Calculated properties

We ran r2SCAN+U on knebelite (FeMnSiO4) and found that its ΔEf is -2.37 eV per atom. We ran r²SCAN on Au3Zr5 [P4/mmm] and found that its ΔEf is -0.46 eV per atom. We ran r²SCAN on Sr2MnSi2O7 [P-421m] and found that its ΔEf is -3.05 eV per atom. When Bi2Sr2Se5 [P-3m1] is calculated with r2SCAN+rVV10, the ΔEf is -1.27 eV per atom. When HgBiAs [P3m1] is calculated with r2SCAN+rVV10, the ΔEf is 0.05 eV per atom. When SnFeRu2 [Fm-3m] is calculated with r²SCAN, the ΔEf is -0.10 eV per atom. When double perovskite MoMnBa2O6 is calculated with r2SCAN+U, the ΔEf is -2.66 eV per atom. We ran r²SCAN on Mg6Ge2Si [Immm] and found that its ΔEf is -0.30 eV per atom. We ran r²SCAN on Mn2Na2S3 [C2/c] and found that its ΔEf is -1.25 eV per atom. We ran r²SCAN on InRhLi6 [R3m] (NSP calculation) and found that its ΔEf is -0.15 eV per atom. We ran r²SCAN on NaMoO3F [P21/m] and found that its ΔEf is -2.39 eV per atom. When Mn3Se2S4 [Pbca] is calculated with r²SCAN, the ΔEf is -0.67 eV per atom. When AlKRb2O3 [C2/m] is calculated with r²SCAN, the ΔEf is -2.12 eV per atom. When Nb5Ge4 [Pnma] is calculated with r²SCAN, the ΔEf is -0.45 eV per atom. We ran r²SCAN on Mg2SrN2 [P-3m1] and found that its ΔEf is -0.87 eV per atom. We ran r²SCAN on rock-salt SrO [Fm-3m] and found that its ΔEf is -2.98 eV per atom. In experiments on it, the formation enthalpy is -141.1 kcal/mol (NaCl type). We ran r2SCAN+rVV10 on pyrite-type ZnSe2 [Pa-3] and found that its ΔEf is -0.45 eV per atom. When BiTlNa2 [Pmmn] is calculated with r2SCAN+rVV10, the ΔEf is -0.37 eV per atom. When ZnY2Si3 [Fddd] is calculated with r²SCAN, the ΔEf is -0.69 eV per atom. We ran r2SCAN+U on MoCs2F6 [P-3m1] and found that its ΔEf is -3.01 eV per atom. When CdSr2As2 [Cmc2_1] is calculated with r2SCAN+rVV10, the ΔEf is -1.15 eV per atom. When Sr2(CN2)Br2 [C2/m] is calculated with r²SCAN, the ΔEf is -1.63 eV per atom. When Ga3Sr2 [Cmcm] is calculated with r²SCAN, the ΔEf is -0.55 eV per atom. When MnAgF6 [P-1] is calculated with r²SCAN, the ΔEf is -2.16 eV per atom. When ilmenite-type NbLiO3 [R-3] is calculated with r²SCAN, the ΔEf is -2.77 eV per atom. In the lab, NbLiO3 (R3c) shows a formation enthalpy of -1338 kJ/mol, or -2.774 eV/atom. We ran r2SCAN+rVV10 on Rb2CaF4 [I4/mmm] and found that its ΔEf is -3.51 eV per atom. When Bi2In2Te5 [Cm] is calculated with HSEsol, the ΔEf is -0.26 eV per atom. We ran r2SCAN+rVV10 on diamond cubic Si [Fd-3m] (no spin) and found that its ΔEf is 0.00 eV per atom. We ran r2SCAN+rVV10 on Y3Ca5Se8 [R-3m] and found that its ΔEf is -2.21 eV per atom. We ran r²SCAN on La3SbTe2 [Immm] and found that its ΔEf is -1.77 eV per atom. We ran r²SCAN on MgCl6 [P-1] and found that its ΔEf is -0.93 eV per atom. We ran HSE on Cr3GaZn2Se8 [R-3m] and found that its ΔEf is -0.83 eV per atom.